Simulation summary

β-Nb₂N, v_Nb⁰, 27-atom cell, Nb-rich; DFT (PBE) (remark: doubtful: it includes the strain energy of another functional's geometry); formation energy E_f 2.68 eV
orthorhombic NbMo [Cmmm], Nb_Mo⁰, under -1.5% of biaxial strain in the (100) plane, 32-atom cell, Nb-rich; MACE-MPA-0 (machine-learned potential); formation energy E_f 0.07 eV
trigonal In₂GaP₃ [P3m1], Ga_In⁰ (site 1 of 4), 36-atom cell, from the pure elements; SCAN (remark: doubtful: it includes the strain energy of another functional's geometry); formation energy E_f -0.22 eV
hexagonal KMo₃Se₃ [P6₃/m], v_Mo⁰, 28-atom cell, from the pure elements; r2SCAN+D3(BJ)-ATM (remark: doubtful); formation energy E_f 2.33 eV